PBEsol on r2SCAN geometries run on RuTi [#221], Re diffusing by the vacancy mechanism, on Ru's site, paired with a vacancy of Ru (remark: the same calculation in r2SCAN missed its lab check) finished: E_a for diffusion at constant c_v = 4.45 eV